Calculated properties

Within derived from HSE06, and from the study of self-trapping (r²SCAN, with the carrier's self-interaction removed), with any spin-orbit correction, Dy3SbO6 in I213 (remark: 4f levels left out) is found to have a theoretical bandgap with any SOC correction, minus the depth of the hole polaron level of 1.46 eV.

CuTaO3 in R-3c (ion: O, by: vacancy, directions: 3) was studied in r²SCAN (on a learned potential's structures, which DFT didn't relax again where its forces were small, with any size correction from that potential's own relaxations) (remark: here with no correction for the supercell's size), where its activation barrier for oxygen vacancy migration in three dimensions equals 0.88 eV.